{"formula": "Nb11Ga4", "sg": "No. 10", "xc": "DFT-PBEsol", "enthalpy of formation [eV atom⁻¹]": -0.24}
{"formula": "La3GaO6", "sg": "No. 36", "case": "ion: Cu, by: interstitial, directions: 3", "xc": "r2SCAN (on a learned potential's structures, which DFT didn't relax again where its forces were small, with any size correction from that potential's own relaxations)", "3D percolation barrier for interstitial Cu migration [eV]": 0.62}
{"formula": "(100) zircon GdVO4 surface", "xc": "DFT-r2SCAN", "H2O adsorption energy (ΔE_ads) at a cationic metal or metalloid center [eV]": -0.83, "CO adsorption energy (ΔE_ads) at a cationic metal or metalloid center [eV]": -0.36, "relative energy of adsorption ΔEad(CO) − ΔEad(H2O) at a surface metal or metalloid ion [eV]": 0.47}
{"formula": "BaZnOSe", "sg": "P63mc", "case": "(21-30) surface", "xc": "DFT-r2SCAN", "surface energy [J m⁻²]": 0.47}
{"formula": "Li2CoTi4O4(AsO4)4", "sg": "No. 1", "xc": "r2SCAN+U", "enthalpy of formation [eV atom⁻¹]": -2.28}
{"formula": "CaGeI4", "sg": "No. 12", "case": "neutral Ge vacancy (V_Ge), Ge-rich regime", "xc": "r2SCAN+rVV10", "defect formation energy [eV]": 2.06}
{"formula": "Sb2Te2S", "sg": "R-3m", "xc": "DFT-r2SCAN", "r2SCAN-calculated ε_inf": 24.42}
{"formula": "B1 PbSe", "case": "neutral Pb vacancy (V_Pb)", "xc": "r2SCAN+rVV10", "net magnetic moment of the vacancy supercell relative to the pristine supercell [μB]": 0.00}
{"formula": "LiZn2AlSe4", "sg": "No. 121", "xc": "DFT-HSE06", "computed VBM–CBM gap [eV]": 3.16}
{"formula": "(110) NiZnAl4 surface", "sg": "No. 141", "case": "non-spin-polarized", "xc": "DFT-r2SCAN", "E_vac − EF [eV]": 4.51}
{"formula": "La2MgRuO6", "sg": "P21/c", "xc": "DFT-r2SCAN", "density [g/cm3]": 6.71, "energy relative to competing phases [meV/atom]": -25, "crystal binding energy relative to isolated atoms [eV atom⁻¹]": 6.17}
{"formula": "Cd2SiO4", "sg": "No. 62", "xc": "DFT-HSE06", "n-type Fermi surface complexity factor Nv*K* from HSE06": 1, "smallest principal electron effective mass (HSE06) [m₀]": 0.35, "HSE06 electron effective mass along the heaviest direction [m₀]": 0.41, "min[E_CB2(k) − E_CB1(k)] for k near the CBM (HSE06) [eV]": 1.5, "assured Fermi surface complexity factor for electrons from HSE06": 1, "assured electron DOS mass mde calculated with the HSE06 hybrid functional [m₀]": 0.38}
{"formula": "EuMoO4", "sg": "I41/a", "xc": "r2SCAN+U+rVV10", "bulk modulus [GPa]": 82}
{"formula": "ZrSiO4", "sg": "I41/amd", "xc": "r2SCAN+rVV10", "electron effective mass m* [m₀]": 3.19}
{"formula": "Zr4Sn2CN", "sg": "Pmma", "case": "(111) surface", "xc": "DFT-r2SCAN", "surface energy [J m⁻²]": 1.58}
{"formula": "YCoGa5", "sg": "No. 123", "xc": "DFT-r2SCAN", "bulk modulus [GPa]": 96}